Simulation summary

At the r2SCAN level, La$_2$CuGa$_3$ (space group P-6m2, No. 187) shows a principal component of the electric field gradient at the lanthanum site of -4.10 ×10²¹ V/m², an EFG asymmetry parameter η at the La site of 0.00, an absolute value of the nuclear quadrupole coupling constant of lanthanum of 20.4 MHz, a highest pure quadrupole resonance frequency of lanthanum of 4.37 MHz, a principal component of the electric field gradient at the copper site of 8.58 ×10²¹ V/m² and an EFG asymmetry parameter η at the Cu site of 0.00. According to r²SCAN+rVV10, CaWO4·2H2O (space group C2/c) has a principal component of the electric field gradient at the calcium site of 4.07 ×10²¹ V/m², an EFG asymmetry parameter η at the Ca site of 0.42, an absolute value of the nuclear quadrupole coupling constant of calcium of 4.02 MHz, a highest pure quadrupole resonance frequency of calcium of 0.845 MHz, a principal component of the electric field gradient at the tungsten site of -8.74 ×10²¹ V/m² and an EFG asymmetry parameter η at the W site of 0.77. According to r²SCAN+rVV10, RbPbPS4 (space group P212121) has a principal component of the electric field gradient at the phosphorus site of 1.05 ×10²¹ V/m² and an EFG asymmetry parameter η at the P site of 0.35. According to r2SCAN, ScCo4In (space group F-43m) has a principal component of the electric field gradient at the scandium site of 0.00 ×10²¹ V/m², a principal component of the electric field gradient at the cobalt site of -2.96 ×10²¹ V/m², an EFG asymmetry parameter η at the Co site of 0.00, an absolute value of the nuclear quadrupole coupling constant of cobalt of 30.0 MHz, a highest pure quadrupole resonance frequency of cobalt of 6.44 MHz and a principal component of the electric field gradient at the indium site of 0.00 ×10²¹ V/m². At the r2SCAN level, BaN5NpTh2 (space group No. 71) shows a principal component of the electric field gradient at the barium site of 6.71 ×10²¹ V/m², an EFG asymmetry parameter η at the Ba site of 0.83, an absolute value of the nuclear quadrupole coupling constant of barium of 38.3 MHz, a highest pure quadrupole resonance frequency of barium of 21.2 MHz, a principal component of the electric field gradient at the thorium site of 18.7 ×10²¹ V/m² and an EFG asymmetry parameter η at the Th site of 0.97. At the r2SCAN level, Cs$_3$Rh$_2$O$_6$ (space group R-3, No. 148) shows a principal component of the electric field gradient at the cesium site of -14.6 ×10²¹ V/m², an EFG asymmetry parameter η at the Cs site of 0.45, an absolute value of the nuclear quadrupole coupling constant of cesium of 1.22 MHz and a highest pure quadrupole resonance frequency of cesium of 0.255 MHz. At the r²SCAN+rVV10 level, C14H14I2N2O2Pt (space group P21/c) shows a principal component of the electric field gradient at the nitrogen site of -3.62 ×10²¹ V/m², an EFG asymmetry parameter η at the N site of 0.06, an absolute value of the nuclear quadrupole coupling constant of nitrogen of 1.79 MHz, a highest pure quadrupole resonance frequency of nitrogen of 1.37 MHz, a principal component of the electric field gradient at the oxygen site of -18.4 ×10²¹ V/m² and an EFG asymmetry parameter η at the O site of 0.31. At the r2SCAN level, K$_3$SbO$_3$ (space group P2$_1$3, No. 198) shows a principal component of the electric field gradient at the antimony site of -28.0 ×10²¹ V/m², an EFG asymmetry parameter η at the Sb site of 0.00, an absolute value of the nuclear quadrupole coupling constant of antimony of 368 MHz, a highest pure quadrupole resonance frequency of antimony of 110 MHz, a principal component of the electric field gradient at the oxygen site of 7.59 ×10²¹ V/m² and an EFG asymmetry parameter η at the O site of 0.15.